DFT results

We ran PBE on an isolated sheet of VS2 (uniaxial Δa/a0 = +1.5% at fixed transverse dimensions, with a the shortest lattice vector) and found that its magnetization M is 0.31 μB per atom.

We ran r2SCAN on AgCoTi2F11 (C2/m) and found that its magnetization M is 0.20 μB per atom.

When Fe3TlTe3 (P6_3/m) (+2.4% uniaxial strain parallel to [0001]) is calculated with PBE, the magnetization M is 0.89 μB per atom.

We ran PBE+U on NbMn6O12 (R-3) and found that its magnetization M is 1.21 μB per atom.

When Fe2CoPd2Ni (Amm2) (+1.5% uniaxial strain parallel to [010]) is calculated with PBEsol, the magnetization M is 1.50 μB per atom.

When Cr3Pd3C (I-42d) is calculated with PBE, the magnetization M is 0.00 μB per atom.

When Fe4SbAs (F-43m) is calculated with PBE, the magnetization M is 1.18 μB per atom.

We ran PBE on WMoCo6 (P4/mmm) and found that its magnetization M is 0.19 μB per atom.

We ran PBEsol on FeRu (Pm-3m) (-1% biaxial strain parallel to (001)) and found that its magnetization M is 0.00 μB per atom.

We ran PBE on MnFeB8 (P2/m) (-2% uniaxial strain parallel to [001]) and found that its magnetization M is 0.04 μB per atom.

We ran LDA on CuCrNI (R3m) (remark: not the ground state) and found that its magnetization M is 0.79 μB per atom.

We ran optB88-vdW on LaTi2NbO7 (Cmcm) (cell parameters taken from LaY2NbO7) and found that its magnetization M is 0.16 μB per atom.